Computed values

Task: estimate the r²SCAN on r²SCAN+rVV10 geometries result for a surface Ga atom (bonded to 3 N, and to Cl of the adsorbate; 0.2 Å below the adsorbate-free surface's top heavy atom) beside reacted SiMe3Cl (split into C2H6ClSi (on Ga and N) and CH3 (on Ga)) on clean GaN(10-10) (θ = 1.01 nm⁻²) (remark: other products may be lower).
Answer: Bader charge of Ga (ground state) 1.57 e and Bader charge of Ga (with the core hole, counting its charge) 1.88 e

Task: estimate the r²SCAN-D4//ωB97X-D3(BJ) result for the ScFCl⁺ + Cl + 2e⁻ channel in electron ionization of gaseous ScFCl2 (remark: not checked against measurements).
Answer: thermochemical threshold energy at 0 K 12.22 eV

Task: estimate the HSE06 result for Fe on W's site in 2H-WSe2 (space group P63/mmc) (remark: less sure for a partly filled d or f shell; this method missed its lab check).
Answer: transition level above valence band (0/-1) 0.65 eV, transition level below conduction band (0/-1) 0.87 eV, transition level above valence band (-1/-2) 1.17 eV and transition level below conduction band (-1/-2) 0.34 eV

Q: What does BEEF-vdW on rev-vdW-DF2 geometries give for an ordered monolayer of the amine C6H7N (R-NH2 → RNH2*, R = phenyl) on bare Ru(0001) (3.97 molecules per nm², 2 per cell) (remark: not checked against measurements)?
A: The reaction energy per molecule (from the uncoated surface and the gas, negative if favourable) is -0.70 eV and the work function of the uncoated surface is 5.23 eV.

Q: What does r2SCAN give for an interstitial O2 molecule in amorphous In-Ga-Zn oxide (In:Ga:Zn = 1:3:6) (at a site beside a void where it rests at charge 0 as a triplet O2 molecule, with O bonded to no metal, and O bonded to no metal) (remark: a learned potential made the glass; not checked against measurements, and a related check on crystals missed; one site in one model)?
A: The transition level below conduction band (0/-2) is 0.31 eV, the transition level below conduction band (0/-1) is 0.20 eV and the transition level below conduction band (-1/-2) is 0.42 eV.

Task: estimate the optB88-vdW//rev-vdW-DF2 result for an adlayer of acac on the Al/Co-terminated CoAl(110) surface (1.6 nm² cell, acac: acetylacetonate) (remark: not checked against measurements; the program warned about an electronic state).
Answer: mean formation energy per adsorbate (0.6 per nm², against CH4(g), H2O(g) and H2(g)) 3.41 eV and mean formation energy per adsorbate (1.9 per nm², against CH4(g), H2O(g) and H2(g)) 3.40 eV

Task: estimate the HSE06 on r²SCAN geometries result for an O atom (neighbours Zn at 1.96 Å (which has 3 O), In at 2.02 Å (5 O), In at 2.18 Å (6 O); 3.08 Å from the defect) at an O vacancy holding one H (charge +1; as H on metal; the missing O was bonded to 1 In and 3 Zn; nearest metals Zn at 1.9 Å, Zn at 2.0 Å, In at 2.0 Å, Zn at 2.8 Å and Zn at 3.3 Å) in amorphous InGaZnO4 (a-InGaZnO4) (remark: such values missed their lab check; a learned potential made the glass; includes a lasting rearrangement of the glass).
Answer: quadrupole coupling C_Q of ¹⁷O 3.58 MHz and field-gradient asymmetry η 0.82

Task: estimate the HSE06 result for a-In-Zn-O (In:Zn = 1:5) containing an O_i defect (at a site where it rests at charge 0 as a peroxide ion, with O bonded to In at 2.16 Å, In at 2.21 Å, and O bonded to Zn at 1.97 Å, Zn at 2.00 Å) (remark: a learned potential made the glass; not checked against measurements, and a related check on crystals missed; the RPA puts such levels lower in energy; one site in one model).
Answer: transition level below conduction band (0/-2) 0.77 eV